Computed values

splitting of surface-bound TaBr into adsorbed tantalum and bromine atoms on Si-terminated TaSi2(10-12) / harmonic transition-state theory on RPBE//rev-vdW-DF2 / log10 of the rate constant of the forward reaction in s⁻¹ at 200 °C: -4.8 / log10 of the rate constant of the forward reaction in s⁻¹ at 300 °C: -1.8 / log10 of the rate constant of the forward reaction in s⁻¹ at 400 °C: 0.3 / common logarithm of the rate constant of the back reaction in s⁻¹ per site, at 300 °C and unit coverages: 10.6
gaseous In(allyl)2⁺, singlet, cation of: bis(allyl)indium / ωB97X-D3(BJ) / shortest distance from the central indium atom to a ligand carbon atom: 2.093 Å / longest In–C distance from the central atom to a ligand: 3.485 Å / allyl-In-allyl angle: 116 degrees
an isolated pair of neutral Ga and Os atoms, lowest electronic state found, relative to the separate atoms / scalar-relativistic ωB97M-V (remark: not checked against measurements; lacks spin-orbit coupling, which matters here) / energy relative to the separated atoms at R = 1 Å: 173.4 eV / energy relative to the separated atoms at R = 1.1 Å: 108.7 eV / energy relative to the separated atoms at R = 1.2 Å: 68.88 eV / energy relative to the separated atoms at R = 1.3 Å: 44.05 eV / energy relative to the separated atoms at R = 1.4 Å: 28.14 eV / energy relative to the separated atoms at R = 1.5 Å: 17.32 eV
aqueous cleavage of the Si-H bond of Si(SiH3)(NH2)(OH)-H (a cluster model of silicon with nitrogen) by HF2⁻, extra explicit waters: 3, etchant: 1 M, mechanism: associative / LC-ωPBE-D3(BJ)/SMD//B3LYP-D4 (remark: this method missed its lab check) / Gibbs free energy of the product complex relative to the separated reactants at 25 °C: -95.9 kJ mol⁻¹
4H-SiC, silicon divacancy (V_{Si}–V_{Si}), Si(h) and Si(k) sites, total magnetization 6 μ_B (q = -2) and 5 μ_B (q = -3), metastable structure at both q = -2 and q = -3 / DD-r2SCAN (remark: the same atoms are lower as another defect; the pair isn't bound at some charges; such values missed their lab check) / photon energy of vertical emission on electron capture at charge -2, if radiative: 0.32 eV / Franck-Condon photoionization energy for electron release from charge -3: 1.01 eV / vertical emission energy for radiative hole capture at charge state -3: 2.49 eV / vertical optical transition energy for hole ionization at q = -2: 3.18 eV
rutile TiO2 with 2 Al_Ti and 1 V_O per 16-f.u. cell, film orientation: (100), biaxial strain: +2%, space group: P1, configuration: lowest in energy found, axes: ideal rutile cell / DFT (LDA) (remark: not checked against measurements; the rutile cell can't hold a distortion that may lower it) / lattice parameter along the a axis: 4.429 Å / b lattice parameter: 4.627 Å / c-axis length: 2.971 Å / volume per formula unit: 30.43 Å^3 / maximum lattice angle deviation from 90°: 1.0 deg
LaNi4B (space group P6/mmm), r2SCAN structure / r2SCAN + SOC / mean Fermi velocity vF: 3.84 ×10⁵ m/s
amorphous SiO2 with 4.1 OH/nm², reaction O-[C5H13O2Si]* + HfCp(NMe2)3 → O-Hf(C5H5)(NMe2)2* + [C5H13O2Si]NMe2 (HfCp(NMe2)3 = (cyclopentadienyl)tris(dimethylamido)hafnium) at a full inhibitor layer of trimethoxy(propyl)silane (bound by Si(nPr)(OMe)3 + H* → SiC5H13O2* + CH4O; 2.8 per nm²), less one molecule per cell,, 1.45 nm² of surface per supercell / rev-vdW-DF2//r2SCAN+rVV10 (remark: not checked against measurements; one patch of a glass that a learned potential made; the separated products may be too high; the slab has a lower form) / overall reaction energy, separated reactants to separated products: 0.11 eV
tetragonal (P42/nmc) HfO2 with Ca on 3.12% of the cation sites and compensating vacancies on 1.56% of the O sites, clamped to the polar phase's (001) plane at -1% biaxial strain, in its own lowest orientation, one quasi-random Hf31CaO63 cell / r2SCAN+rVV10 / mean Born charge of calcium: 2.54 e / mean Born charge of hafnium: 5.25 e / mean Born charge of oxygen: -2.62 e
rutile TiO2 (space group P42/mnm, #136), Ti-site Cu (Cu_{Ti}), charge 0, spin 3/2, about C1 symmetry, nucleus: O with 2 Ti at 1.87 to 1.98 Å and 1 Cu at 1.97 Å, 1.97 Å from the atom with the most spin, mean of 2 alike / hybrid DFT (HSE06) (remark: a lower, rearranged state exists) / isotropic ¹⁷O hyperfine constant A_iso: -23.4 MHz / uniaxial hyperfine constant b of the oxygen-17 nucleus (A∥ = a + 2b): -6.57 MHz / nuclear quadrupole coupling constant of ¹⁷O: -4.14 MHz / quadrupolar asymmetry parameter ηQ: 0.44 / N↑ − N↓ in the atom's Voronoi cell: 0.127 electrons / s-orbital spin population in the atom's PAW sphere: 0.009 electrons
gas-phase dipolar dissociation e⁻ + PtCl2(CO) → PtCl2⁻ + CO⁺ + e⁻ / r2SCAN-D4//ωB97X-D3(BJ) (remark: not checked against measurements) / reaction threshold energy from thermochemistry at 0 K: 12.37 eV
uncovered (111) face of copper, C atom (bonded to 2 H and O, and to Cu of the surface) of intact adsorbed HCHO, surface coverage 1.14 nm⁻² / r2SCAN ΔSCF on r2SCAN+rVV10 geometries (remark: not checked against measurements) / vacuum-referenced C 1s BE shift (adsorbate-free substrate's work function added) from the gas-phase HCHO value for C with bonds to 2 H and O: -5.55 eV / initial-state part of the C 1s shift (relative to C bonded to 2 H and O in gaseous HCHO, after adding the adsorbate-free surface's work function): -0.25 eV / final-state (screening) part of the C 1s shift (relative to C bonded to 2 H and O in gaseous HCHO, after adding the adsorbate-free surface's work function): -5.30 eV
additional Ca atom in organosilicate glass (SiCOH) containing one CH3 group for every three Si, q = +1, EF = Eg/2 above the VBM, average of the lowest-energy sites of all cells / DFT (r2SCAN) (remark: not checked against measurements; the glass is a bond-switching model) / solution energy with bulk calcium as the reference state: -0.38 eV / E_sol (ref. free Ca atom): -2.48 eV
a shorted capacitor of polar (Pca21) Hf0.5Zr0.5O2 (001) between Ru(0001) electrodes, 8 cation planes thick, ordered alloy, hcp Ru strained to fit the film, abrupt single-domain model, polarization counted from cubic fluorite / r2SCAN+rVV10 (remark: not checked against measurements) / mean out-of-plane polar shift between the cation and anion sublattices in the bulk: 0.29 Å
amorphous HfO2 with 6.7 OH/nm², reaction O-H* + Hf(MeCp)2Me2 → O-Hf(MeCp)Me2* + MeCpH (Hf(MeCp)2Me2 = dimethylbis(methylcyclopentadienyl)hafnium) at a full inhibitor layer of acetic acid (bound by AcOH + OH* → C2H3O2* + H2O; 6.7 per nm²), less one molecule per cell,, 1.19 nm² of surface per supercell / r2SCAN+rVV10 (remark: not checked against measurements; a higher saddle may lie on the way; a surface atom is drawn up, over an unknown barrier; from a constrained structure, not a true saddle; one patch of a glass that a learned potential made; the true top may be higher) / apparent activation energy relative to the separated reactants: 1.56 eV / energy barrier with respect to the adsorbed state: 2.37 eV / ΔETS = ETS(with inhibitor) − ETS(without inhibitor), best site on each surface: 1.61 eV
amorphous Ga-Zn oxide (Ga:Zn = 5:1), O atom (bonded to 3 Ga; 3.53 Å from the defect) at interstitial H (charge -1; as a hydroxyl; nearest metals Ga at 2.3 Å, Zn at 2.8 Å, Ga at 3.0 Å, Ga at 3.1 Å and Ga at 3.1 Å) / DFT (r2SCAN) (remark: such values missed their lab check; a learned potential made the glass; metals trap two of the electrons, and in HSE06 such forms are almost never as stable as charge +1) / ¹⁷O quadrupole coupling C_Q (eQV_zz/h): 5.22 MHz / ηQ: 0.83
free-standing (001) slab of tetragonal (P42/nmc) Hf0.5Zr0.5O2 with 6 cation layers, planes indexed in a 3.6 × 3.6 × 5.2 Å lattice, alternating hafnium and zirconium planes, 2 F replacing oxygen at each of 2 site(s) per 26 Å² per face / one-shot HSE06 on r2SCAN+rVV10 orbitals and geometries (remark: not checked against measurements; the film left that phase as it relaxed, and what it became depends on the search) / surface excess energy per unit area, averaged over the top and bottom surfaces and referenced to the crystal and free HF and H2O at 0 K: -1.228 J m-2 / relative energy ΔE with the bulk m-phase (P21/c) and isolated HF and H2O at 0 K as reference states: -201.8 meV per cation / E_sub per substitution of 2 F for one O on the pristine slab, using HF and producing H2O (negative when energetically favoured): -2.020 eV
cubic BAs (space group F-43m, #216), O in an interstitial position (O_{i}), in the lowest-energy configuration along its migration path / DFT-PBEsol (remark: not checked against measurements) / V_rel (q = 0): 12.0 Å^3
adlayer of Me-amd on Al-terminated θ-CuAl2(001), 1.83 nm² cell, Me-amd: N,N'-dimethylacetamidinate / rev-vdW-DF2 / work function at an adsorbate density of 3.8 nm⁻²: 1.83 eV / mean atoms-in-molecules (Bader) net charge per adsorbate at 3.8 per square nanometre: -1.01 e
wurtzite GaN, Ga-site Mn (Mn_{Ga}), charge 0, spin 2, about C3v symmetry, nucleus: Ga with 4 N at 1.93 to 1.96 Å, 3.19 Å from the atom with the most spin, mean of 6 alike / r2SCAN on HSE06 geometries (remark: the sign means little, as η is near 1) / ⁶⁹Ga quadrupolar coupling constant CQ: 4.36 MHz
the reaction CH3C(O)CHC(CH2)O* → CH3C(O)CHCCH2* + O* on Si-terminated PtSi(011) (axes b < a < c) / harmonic transition-state theory on RPBE//rev-vdW-DF2 (remark: the surface itself rearranges) / common logarithm of the rate constant of the back reaction in s⁻¹ per site, at 300 °C and unit coverages: 2.0
gas-phase silylation Ni(acac)2 + Si2H6 → Ni(SiH3)(acac) + SiH3OC(CH3)(CHC(CH3)(O)), acac: acetylacetonate / PW6B95-D3(BJ)//ωB97X-D3(BJ) (remark: not checked against measurements; the saddle lies below the separated products; a ground state's spin is unsure) / enthalpic barrier at 298 K from infinitely separated reactants along the triplet reaction path: 80.0 kJ mol⁻¹
a-InGaZnO4, Ga atom (bonded to 4 O; 3.65 Å from the defect) at an O vacancy (charge 0; the missing O was bonded to 2 In and 1 Zn; nearest metals In at 1.7 Å, In at 2.0 Å, Zn at 2.6 Å, Ga at 3.4 Å and Ga at 3.7 Å) / LAK on r2SCAN geometries (remark: such values missed their lab check; a learned potential made the glass) / nuclear quadrupole coupling constant C_Q of ⁷¹Ga: 20.7 MHz
a-In-Ga-Zn-O (In:Ga:Zn = 2:1:2) containing an Cl_i defect, where at charge -1 it settles as chloride, Cl forming a 2.26 Å bond to Zn and a 2.37 Å bond to Ga, Fermi level at the bottom of the conduction band, ½Cl2 as the reference state / hybrid DFT (HSE06) (remark: a learned potential made the glass; not checked against measurements; one site in one model; includes a lasting rearrangement of the glass) / formation energy in charge state -1: -0.22 eV